r2SCAN with spin–orbit coupling run on monoclinic Li2ZrO3 in C2/c, holes finished: thermopower at 300 K for a doping level of 1e+18 cm⁻³ = 668 μV/K, thermopower at 300 K for a doping level of 1e+19 cm⁻³ = 472 μV/K, thermopower at 300 K for a doping level of 1e+20 cm⁻³ = 285 μV/K, thermopower at 300 K for a doping level of 1e+21 cm⁻³ = 151 μV/K
r2SCAN with spin–orbit coupling run on NaDySe2 in R-3m, holes finished: thermopower at 300 K for a doping level of 1e+18 cm⁻³ = 456 μV/K, thermopower at 300 K for a doping level of 1e+19 cm⁻³ = 266 μV/K, thermopower at 300 K for a doping level of 1e+20 cm⁻³ = 127 μV/K, thermopower at 300 K for a doping level of 1e+21 cm⁻³ = 45 μV/K
r2SCAN with spin–orbit coupling run on CaBi4O9 in P2/c, holes (remark: The undoped crystal's own electrons and holes change the coefficient by 10 μV/K or more up to 10¹⁸ per cm³ at 900 K, and the second set's often at heavier doping and lower temperature too. Those values hang on the gap, and on giving electrons and holes the same relaxation time. r2SCAN usually makes a gap too narrow. HSE06 gives these bands a gap of 2.13 eV) finished: thermopower at 300 K for a doping level of 1e+18 cm⁻³ = 658 μV/K, thermopower at 300 K for a doping level of 1e+19 cm⁻³ = 460 μV/K, thermopower at 300 K for a doping level of 1e+20 cm⁻³ = 268 μV/K, thermopower at 300 K for a doping level of 1e+21 cm⁻³ = 98 μV/K
HSE06 with spin–orbit coupling run on TlAlF4 in I4/mcm, electrons finished: thermopower at 300 K for a doping level of 1e+18 cm⁻³ = -543 μV/K, thermopower at 300 K for a doping level of 1e+19 cm⁻³ = -347 μV/K, thermopower at 300 K for a doping level of 1e+20 cm⁻³ = -164 μV/K, thermopower at 300 K for a doping level of 1e+21 cm⁻³ = -51 μV/K